First-principles data

- pristine RuAl (110) facet, surface Al atom (bonded to 6 Ru and 3 Al, and to Cl of the adsorbate; level with the adsorbate-free surface's top heavy atom) beside reacted WOCl4 (split into Cl3OW (on Al and Ru) and Cl (on Al and Ru)), coverage = 1.00/nm2: r2SCAN on r2SCAN+rVV10 geometries (remark: other products may be lower) Al Bader charge (ground state) 1.89 e, q_Bader(Al) with the core hole (hole charge included) 0.57 e
- InN in P63mc, Zr on In's site at the I1 stacking fault on (0001), charge +1: PBEsol on r2SCAN geometries (remark: not checked against measurements) dopant segregation energy at the site closest to the fault plane, taken from the side of the polar fault with the lower dopant energy, negative values meaning segregation is favored 0.048 eV, dopant segregation energy at the most favorable site near the fault, taken from the side of the polar fault with the lower dopant energy, negative values meaning segregation is favored 0.008 eV
- Pca2_1 HfO2:Ta with 12.5% Ta and 3.12% charge-compensating vacancies, both on the cation sublattice, no applied stress, one quasirandom Hf27Ta4O64 supercell, lowest-energy route found for polarity inversion of 32 f.u., path unconstrained: HSE06 on r2SCAN+rVV10 geometries (remark: not checked against measurements) polarization switching barrier 44.5 meV per formula unit
- reaction Hdmpd* → dmpd* + H* on Ru(10-15), Hdmpd: 2,4-dimethyl-1,3-pentadiene, dmpd: 2,4-dimethylpentadienyl: RPBE//rev-vdW-DF2 (remark: not checked against measurements) reaction energy E_rxn, non-interacting separate adsorbates -0.43 eV
- gaseous SnH2Cl2⁻, doublet, anion of: dichlorodihydridotin: ωB97X-D3(BJ) Hirshfeld charge q(Sn) 0.15 e, Hirshfeld charge on each H atom -0.12 e, Hirshfeld charge on each Cl atom -0.46 e, Hirshfeld spin population ρ_spin(Sn) 0.61, Hirshfeld spin population on each H atom 0.05, Hirshfeld spin population on each Cl atom 0.14
- sapphire (Al2O3), Si-vacancy pair (Si_{Al}–V_{O}), charge -2, spin 1/2, about C1 symmetry, nucleus: O with 4 Al at 1.85 to 1.97 Å, 2.96 Å from the atom with the most spin: PBEsol on HSE06 geometries isotropic ¹⁷O HFCC -34.8 MHz, A_dip(¹⁷O) (A∥ = A_iso + 2A_dip) -3.17 MHz, e²qQ/h for ¹⁷O 1.77 MHz, integrated spin magnetization in the atom's Voronoi volume 0.034 electrons
- polar orthorhombic HfO2 (S.G. 29, Pca21), 3.12% O site vacancies, uncompensated, Hf32O62 cell at zero stress, coherent polarization reversal via the tetragonal structure: HSE06 on r2SCAN+rVV10 geometries (remark: not checked against measurements) polarization switching barrier 74.2 meV per formula unit
- amorphous InGaZnO4 (cooled at 3 K/ps), O atom (neighbours Ga at 1.82 Å (which has 4 O), Ga at 1.83 Å (4 O), Zn at 2.00 Å (4 O)), defect-free, quenched sample 7: r²SCAN (remark: not checked against measurements; a learned potential made the glass) initial-state chemical shift of the O 1s binding energy from its mean in the defect-free film 0.32 eV
- the gas-phase dissociative ionization e⁻ + SiCl2(OiPr) → SiCl2 + OiPr⁺ (rearranged) + 2 e⁻: CCSD(T)//ωB97X-D3(BJ) (remark: not checked against measurements) thermochemical threshold at 0 K 8.83 eV
- gas-phase reaction TeH(OEt) → TeH + OEt: a collision-limit estimate on ωB97M(2)//PBE0-D3(BJ) (remark: not checked against measurements; spin-orbit coupling is treated only roughly) upper-bound log10 k(p→∞) at 200 °C, with k in s⁻¹ -5.0, upper-bound log10 k(p→∞) at 300 °C, with k in s⁻¹ -1.0, upper-bound log10 k(p→∞) at 400 °C, with k in s⁻¹ 1.8
- AlSb in F-43m, Mo on Al's site: HSE06 (remark: a charge may not be stable) lowest stable charge state -2 e
- (101) surface of α-cristobalite SiO2 with a single-silanol density of 4.9 nm⁻², O atom (in a molecule with no bond to the surface; bonded to C and Si; accepting an H bond from O; one of 3 alike) of intact adsorbed SiPh(OMe)3, coverage = 0.61/nm2: r2SCAN on r2SCAN+rVV10 geometries O Bader charge (ground state) -1.39 e, q_Bader(O) with the core hole (hole charge included) -0.79 e, number of electrons gained by the adsorbate on core-hole formation from Bader analysis, which overestimates the charge transfer 0.07, full span of initial-state O 1s XPS shifts within the set of like atoms (highest − lowest) 0.29 eV
- an antiparallel bilayer of SnSe2 in AbC AcB stacking, under a vertical pressure of 1 GPa, sites lettered from the bottom, anions in capitals: LDA (remark: not checked against measurements) interlayer separation measured between the facing planes of atoms 2.586 Å, potential step (top vacuum minus bottom vacuum) 46.5 mV, interlayer shear mode of rigid layers 24.9 cm-1, rigid-layer LBM frequency 37.9 cm-1, atom-averaged electrostatic potential of the upper layer minus that of the lower layer 54.0 mV
- gaseous BrCN, name: cyanogen bromide: ωB97X-D3(BJ) harmonic wave number ν̃ of vibration 1 of 4 in order of increasing energy 377 cm-1, harmonic wave number ν̃ of vibration 2 of 4 in order of increasing energy 377 cm-1, harmonic wave number ν̃ of vibration 3 of 4 in order of increasing energy 610 cm-1, harmonic wave number ν̃ of vibration 4 of 4 in order of increasing energy 2360 cm-1
- the gas-phase dissociative electron attachment e⁻ + Ta(CF3)Cl4 → Ta(CF3)Cl3 + Cl⁻: ωB97M-V//ωB97X-D3(BJ) (remark: not checked against measurements) thermochemical threshold at 0 K 0.05 eV
- *SiH3OCH(CH2N(CH3)2)(CH3) → *SiH2OCH(CH2N(CH3)2)(CH3) + *H on NiSi(111) (Ni/Si-term.): harmonic transition-state theory on RPBE//rev-vdW-DF2 (remark: the saddle has no imaginary mode on a rigid slab; it probably has a faster way to split; DFT didn't follow the whole path) log10 kb (s⁻¹ per site, unit coverages) at 300 °C 0.9, log10 γ at 300 °C, γ = reaction probability per gas-surface collision -14.7
- adsorbed Co(PF2)(PF3) on Al/Co-terminated CoAl(110): rev-vdW-DF2 (remark: this method missed its lab check; some starts fell apart, so it may be short-lived) formation energy w.r.t. Co(s) + HF(g) + PH3(g) + H2(g) -4.60 eV
- clean Cu(111), MoOF4 adsorbed, A = 0.88 nm² per cell: transition-state theory on rev-vdW-DF2//r2SCAN+rVV10 (remark: this method missed its lab check on desorption) Arrhenius activation energy of molecular desorption at 250 °C 0.44 eV, log10 of the molecular desorption rate constant in s⁻¹ at 150 °C 11.0, log10 of the molecular desorption rate constant in s⁻¹ at 250 °C 12.0, log10 of the molecular desorption rate constant in s⁻¹ at 350 °C 12.7, log10 of the molecular desorption rate constant in s⁻¹ at 450 °C 13.1
- tetragonal LaPd2Ge2 in I4/mmm, no. 139, r2SCAN-optimized geometry: HSE06 average Fermi velocity 8.35 ×10⁵ m/s
- glassy Ga2O3, Ga atom (bonded to 5 O; 3.77 Å from the defect) at interstitial H (charge -1; as a hydroxyl; nearest metals Ga at 2.0 Å, Ga at 2.5 Å, Ga at 2.5 Å, Ga at 3.1 Å and Ga at 3.7 Å): r²SCAN (remark: such values missed their lab check; a learned potential made the glass; metals trap two of the electrons, and in HSE06 such forms are almost never as stable as charge +1; the sign means little, as η is near 1) ⁷¹Ga C_Q -17.8 MHz, quadrupolar asymmetry 0.92
- GaN(0001) with a full mixed monolayer on the first-layer Ga atoms (75% OH, 25% H2O), band of the O-H stretch of weakly hydrogen-bonded OH bonded to Ga (5 modes per cell), in-plane cell area of 1.0 nm²: rev-vdW-DF2 (remark: the slab has an unscreened polarization field) intensity-weighted average harmonic wavenumber 3524 cm-1
- gaseous ZrCl, name: zirconium monochloride: ωB97X-D3(BJ) (remark: a ground state's spin is unsure) zero-point vibrational energy 0.023 eV, harmonic vibrational frequency 376 cm-1
- OsAl in Pm-3m, interstitial Os: RPBE (remark: the same calculation in r2SCAN missed its lab check on diffusion in compounds; uses lower magnetic states in which it wasn't relaxed) diffusion barrier 0.26 eV, sum of defect formation energy and migration barrier, stoichiometric crystal at 300 °C 6.02 eV
- beta-Si3N4, Re at the Si position, spin magnetic moments of 2 and 1 μB in charge states +1 and 0, respectively: HSE06 (remark: such values missed their lab check) PL FWHM (0 K, electron capture, initial charge +1) 0.47 eV, luminescence band width at 0 K for capture of a hole by the defect with charge 0 0.48 eV